First-principles data

CuAlS2(101) [I-42d] grown on CuGaS2(101) [I-42d], coincidence cell 3 by r²SCAN+rVV10 with HSE06 band edges (remark: this method missed its lab check) → VBO (CuAlS2 relative to CuGaS2) -0.32 eV, CBO (CuAlS2 relative to CuGaS2) 0.64 eV
Cs2SnCl6(111) [Fm-3m] contacted by La(111) [Fm-3m] by r²SCAN+rVV10 with HSE06 band edges (remark: this method failed a lab check: a barrier's change between two metals on one substrate) → barrier height Φ_Bn -0.25 eV, barrier height Φ_Bp 4.16 eV
CuInSe2(110) [I-42d] grown on Ga2AsP(112) [P-4m2] [zincblende (110)], coincidence cell 2 by r²SCAN+rVV10 (remark: not checked against measurements) → VBO (CuInSe2 relative to Ga2AsP) 0.27 eV, CBO (CuInSe2 relative to Ga2AsP) -1.10 eV
chlorine at an interfacial interstitial position in the MoSi2(001)/Si(110) contact, 1.59×10¹⁴/cm² by r2SCAN (remark: another sort of site lies lower; a lone dopant may differ; an idealized interface; this method failed its lab check) → change in n-type Schottky barrier height (doped − undoped) -0.21 eV